* Si0.5Ge0.5(100) slab with one Si-bound OH and one Ge-bound H per dimer, alternating between the two sides of the row, surface Si atom (bonded to O, Si and Ge, and to O of the adsorbate; 1.4 Å below the adsorbate-free surface's top heavy atom) beside reacted acetic acid (inserted into a surface Ge-Si bond), adsorption density 0.82 nm⁻²: HSE06 ΔSCF on r2SCAN+rVV10 geometries (remark: one random arrangement of the alloy; other products may be lower) Si 2p3/2 XPS peak position on a binding-energy scale zeroed at the adsorbate-free surface's vacuum level and calibrated with one measured line 105.37 eV, Si 2p3/2 relative binding energy (substrate line set to zero) 1.63 eV
* Br-precovered Mo(110) (5.3 Br per nm²) with adsorbed Al(CH3)3, 1.12 nm² surface supercell: optB88-vdW//rev-vdW-DF2 (remark: the same calculation in rev-vdW-DF2 missed its lab check on clean surfaces; the layer rearranges into a higher form than its reference, and a lower one may exist; an adsorbed state may be short-lived) adsorption energy, with more negative values meaning stronger binding -1.01 eV, change in E_ads with respect to the pristine surface (positive = less strongly bound) 0.77 eV